Simulation summary

According to r²SCAN+rVV10 on rescaled PBEsol geometries, the [011] step on the (100) surface of Ni (space group #225) (no reconstruction, monolayer-high, from the (5 1̄ 1) vicinal surface with 6.1 Å wide terraces) (remark: this method missed its lab check) has a step energy per repeat unit along the edge of 181 meV and a step formation energy β per unit length of 73.9 meV/Å.